Zr2S (space group P-3m1), Te substituting for S, 1 in 9
functional: r2SCAN meta-GGA
substitutional energy: 3.17 eV

HfLa₂SrO₆ (space group R3, rhombohedral), N(O) (next to 1 Hf, 2 La and 1 Sr), substitution level 1/18
functional: HSE06 hybrid DFT
substitutional energy: 5.61 eV

Zn₄Cd₂S₃Se₃ (space group P3m1, trigonal), Te(S) (site 1 of 3), substitution level 1/12
functional: r2SCAN+rVV10
substitutional energy: 0.86 eV

Ga₂In₂PSb₃ (space group Amm2, orthorhombic), Si(Ga) (next to 4 Sb), substitution level 1/8
functional: PET-OMat-S (machine-learned potential)
substitutional energy: 0.69 eV

Hf2Zr2CN3 (space group P3m1), Bi substituting for Zr (next to 6 N), 1 in 8
functional: DFT (PBEsol)
substitutional energy: 6.93 eV

TlLiNa₂Cl₆ (space group R3, rhombohedral), Pb(Na) (site 1 of 2), substitution level 1/6
functional: DFT (PBEsol)
substitutional energy: 1.57 eV

chalcopyrite CuBSe₂, Ge(Cu), substitution level 1/10
functional: DFT (PBEsol)
substitutional energy: 2.93 eV

La4Sn3 (space group I-43d), Al substituting for Sn, 1 in 12
functional: DFT (PBEsol)
substitutional energy: 1.68 eV

CsCl-type FeSi, Sn(Si), substitution level 1/16
functional: HSE06 hybrid DFT
substitutional energy: 3.48 eV

Pt₄S₃Se₄Te (space group P1, triclinic), N(S) (site 2 of 3), substitution level 1/6
functional: optPBE-vdW
remark: doubtful: it includes the strain energy of another functional's geometry
substitutional energy: 3.48 eV

InGa3PAs3 (space group P1), Sb substituting for As (next to 2 Ga and 2 In), 1 in 12
functional: r2SCAN meta-GGA
substitutional energy: 0.86 eV

GaZnIrTi (space group F4̄3m, cubic), Sn(Ga), substitution level 1/8
functional: r2SCAN meta-GGA
substitutional energy: 1.25 eV